Simulation summary

copper dialuminide (CuAl2) in I4/mcm, freestanding 1.1-nm-thick (100)-oriented thin film, atomic layers: 11, termination: Al on both faces, as-cut spacing to next Al layer: 1.09 Å, adsorbate: ordered F on top face, coverage: 3.5 atoms/nm² by DFT-r2SCAN (remark: partly reconstructed from the ideal cut) => vertical distance of fluorine above the slab's uppermost atom 1.62 Å, minimum distance between adsorbed F and its nearest Al neighbor 1.66 Å